At the HSE06 hybrid DFT level, the La_Zr-Ge_Zr complex in monoclinic ZrO2 (charge 0, spin 1/2, about C1 symmetry, nucleus: Ge with 6 O at 1.87 to 2.03 Å, part of the defect, 2.92 Å from the atom with the most spin) (remark: a lower, rearranged state exists) shows an e²qQ/h of ⁷³Ge of 5.79 MHz, a η_Q of 0.51, a Voronoi spin population of the atom of -0.004 electrons, an integrated s spin density inside the atomic PAW sphere of -0.002 electrons and a p-projected spin magnetization within the atom's PAW sphere of -0.004 electrons.